Calculated properties

Calculations on the point defect Au_B in c-BN with DFT (r2SCAN) (remark: the spin is unsure) yield a local moment on the Au atom (charge +1, in its PAW sphere) of 0.83 μB, a local moment on the Au atom (charge 0, in its PAW sphere) of 0.61 μB and a local moment on the Au atom (charge -1, in its PAW sphere) of 0.33 μB.